The recoil ejection of MoF from the surface of initially bare Mo(100), then modified (added F: 7.6 per nm²) (kick along the outward normal to the group MoF as a whole with ligands that it shared with its neighbours, which has 9 Mo-Mo, 1 Mo-F and 1 F-Mo bonds to the surface and whose Mo lies 1.52 Å below the highest atom, 0.79 nm² cell at 0 K, one trajectory after a recoil of 8.575 eV) was studied in r²SCAN molecular dynamics, where its magnetisation integrated within the MoF group's atomic spheres at t = 15.12 fs equals 1.57 μ_B, its magnetisation integrated within the MoF group's atomic spheres at t = 32.21 fs equals 2.79 μ_B, its magnetisation integrated within the MoF group's atomic spheres at t = 51.55 fs equals 3.34 μ_B, its magnetisation integrated within the MoF group's atomic spheres at t = 74.42 fs equals 3.70 μ_B, its magnetisation integrated within the MoF group's atomic spheres at t = 100.57 fs equals 3.76 μ_B and its magnetisation integrated within the MoF group's atomic spheres at t = 129.99 fs equals 3.90 μ_B.